Simulation summary

ordered PbS0.5Te0.5 (11-20) [R3m], 12.8 Å slab
functional: HISS
ionization potential: 5.14 eV

GaSF [P3m1], two-dimensional (2D) nanosheet, 2L
functional: r2SCAN meta-GGA
remark: doubtful
ionization potential: 3.98 eV

In2Ga2Se3Te, neutral Se vacancy (site 2 of 3) in a sheet, 32-atom cell
functional: HSE06 hybrid DFT
remark: doubtful
ionization potential: 5.89 eV

BaRuPtO6 (11-20) [P312], 5.3 Å slab
functional: optB88-vdW
ionization potential: 5.79 eV